{"formula": "Mg2CaI3Br3", "sg": "P31m", "case": "window: 90 400", "xc": "optB88-vdW", "frequency of the most intense Raman mode in the 90–400 cm⁻¹ range [cm⁻¹]": 122, "ω_max(Γ) without LO-TO splitting [cm⁻¹]": 248}